[r²SCAN+rVV10] bare (110)-oriented Mo, band of the C-C stretch of CH3 bonded to C (mixed with the rock of CH3 bonded to C; the 2nd highest in wavenumber of 3 such; one mode per cell) at the reacting site after the step SiH3(NiPr2) → SiH3* + NiPr2*, 1.1 nm² per periodic cell (remark: not checked against measurements; the product may have lower forms): I_IR per cell (E ⊥ surface) = 0.0 km/mol
[PBEsol ΔSCF on r²SCAN geometries] wurtzite AlN (P63mc), Be on Al's site next to O on N's site, charge 0, atom: O with 3 Al at 1.84 to 1.86 Å, part of the defect (remark: such values missed their lab check): ΔE_B(O 1s) relative to O_N (q = +1) = -1.40 eV
[r²SCAN+rVV10//rev-vdW-DF2] loss of F from Al(N(CH3)2)F* forming Al(N(CH3)2)* and F* over NiAl(100) (Al-terminated) (remark: this method puts whole depositions too far uphill): energy of reaction with all species adsorbed separately = -0.03 eV
[binary-encounter-Bethe (BEB) theory on G0W0 levels//ωB97X-D3(BJ)] gaseous Al(SiMe3)Cl2, name: dichloro(trimethylsilyl)aluminium (remark: not checked against measurements): electron-impact TICS at 70 eV = 22.8 Å², electron-impact TICS at 100 eV = 21.6 Å², electron-impact TICS at 200 eV = 16.5 Å², electron-impact TICS at 500 eV = 9.33 Å², electron-impact TICS at 1000 eV = 5.57 Å²
[DFT-PBEsol] alpha-cristobalite SiO2 (101) surface carrying 4.9 × 10¹⁴ single silanols/cm², band of the bend of OH bonded to Si (mixed with the Si-O stretch of O bonded to B and Si; Si-O stretch of OH bonded to Si; 2 modes per cell) at the reacting site after the step O-H* + BCl3 → O-BCl2* + HCl, 1.6 nm² per periodic cell (remark: such values missed their lab check in r2SCAN+rVV10; the product may have lower forms): intensity-weighted mean harmonic frequency = 863 cm-1
[harmonic transition-state theory on r²SCAN+rVV10//rev-vdW-DF2] reaction Ru(chd)(CO)3* → Ru(CO)3* + chd* on Al-terminated RuAl(100) precovered with 1.2 chd per nm², 1.61 nm² cell, chd: 1,3-cyclohexadiene (remark: the same calculation in rev-vdW-DF2 missed its lab check on clean surfaces' barriers; a lower path may have been missed; any barrier to entering the layer is left out; DFT didn't follow the whole path; may be too fast, as any rise to the separated fragments isn't counted): base-10 logarithm of the reaction probability per incident gas molecule at 300 °C, if not blocked by the layer = -0.8
[r²SCAN+rVV10] Si(100)-p(2×2) (clean, buckled dimers), band of the symmetric N-C stretch of CH3 bonded to N (mixed with the rock of CH3 bonded to N; the higher in wavenumber of 2 such; 2 modes per cell) at the reacting site after the step HfCp(NMe2)3 → Hf(C5H5)(NMe2)2* + NMe2*, 1.2 nm² per periodic cell (remark: the product may have lower forms): mean bond distance of the stretching bonds = 1.453 Å, Cartesian force constant of the bonded pair projected onto the bond axis = 19.7 eV/Å², relative contribution of the named vibration to the band = 71 %
[HSE06 (partly with r²SCAN force constants) + T-matrix and Boltzmann transport] ZnTe (F-43m), Sn on Te's site, charge -2, no free-carrier scattering, 1e20 defects/cm³ (remark: the same calculation in r2SCAN missed its lab check on dopants that give free carriers; the defect's scattering is probably a little low; the change in the bonds probably reaches beyond the atoms calculated): relative lowering of the 300 K lattice thermal conductivity = 26 %, increase in inverse thermal conductivity at 300 K = 20 m K/kW
[RPBE//rev-vdW-DF2] cyclo[C(CH3)(SiH2)CHCHCHCH] on the Si-terminated ZrSi2 (021) facet (axis convention c < a < b) (remark: the same calculation in rev-vdW-DF2 missed its lab check): formation energy referenced to gas-phase CH4, SiH4 and H2 = 7.30 eV
[optB88-vdW//rev-vdW-DF2] reaction H2O2* → 2 OH* on Rh(111) precovered with 2.5 Me-amd per nm², 1.57 nm² cell, Me-amd: N,N'-dimethylacetamidinate (remark: the same calculation in rev-vdW-DF2 missed its lab check on clean surfaces' barriers): forward activation barrier from the adsorbed reactant = 0.05 eV, transition-state energy relative to the separately adsorbed products = 2.77 eV
[hybrid DFT (HSE06)] cubic diamond (carbon), nickel on a lattice site, charge 0, spin 1, about C3v symmetry, nucleus: Ni with 4 C at 1.76 to 1.77 Å, part of the defect and with the most spin (remark: transition-metal guests' couplings missed their lab check; the orbital term is left out, and may be large): ⁶¹Ni anisotropic hyperfine coupling (A_∥ − A_iso)/2 = 41.5 MHz
[hybrid DFT (HSE06)] an O vacancy with added 2 H near the interface of HfO2 on Si(001), 1.1 Å into the amorphous HfO2 from interface 1, the upper (001) face of Si against HfO2 (remark: one site in one model): total spin magnetization in charge state 0 = 0.00 μ_B
[PBE0-D3(BJ)/SMD//B3LYP-D4 with 12 explicit outer waters] [Ce(H2O)8]^3+ + C4H5NO4^2- = [Ce(C4H5NO4)(H2O)6]^+ + 2 H2O (aqueous), ligand, in any protonation state: L-aspartate (remark: the same calculation in ωB97M-V/SMD missed its lab check; the method's mean absolute error on like measurements is 3.3 log units): log10 of the complex formation constant at 25 °C = 9.6
[ωB97X-D3(BJ)] transition state for conversion of PtF6 and CH3OH into Pt(CH3O)F5 and HF by homogeneous vapor-phase protonolysis, step 1 of 2 along the triplet reaction coordinate: absolute value of the imaginary frequency = 24 cm-1, Hirshfeld partial charge summed over the first reactant's atoms = -0.23 e, total spin population on the atoms of the first reactant = 1.00
[hybrid DFT (HSE06)] rutile tin dioxide (P42/mnm, No. 136), mercury at the tin position, minimum-energy configuration at every charge state (remark: the supercell may bias an open shell's anisotropy; not checked against measurements): sensitivity of the defect formation energy to biaxial tensile strain in the (001) plane, charge state +1, electron chemical potential at the VBM = 45 meV/%, formation energy change per unit tensile strain under [100] uniaxial stress, q = +1, E_F at the valence band maximum = 9 meV/%
[ωB97X-D3(BJ)] the reactant complex of the gas-phase ligand exchange TiH3F + AlH3 → TiH4 + AlH2F, singlet: interatomic distance R(Ti-F) for the bond cleaved during the reaction = 1.74 Å, Mayer bond index of the Ti-F bond that the reaction cleaves = 1.00, interatomic distance R(Al-H) for the bond cleaved during the reaction = 1.71 Å, Mayer bond index of the Al-H bond that the reaction cleaves = 0.47, r_Ti–H (bond formed during the reaction) = 1.83 Å, Ti–H Mayer BO (bond made in the reaction) = 0.49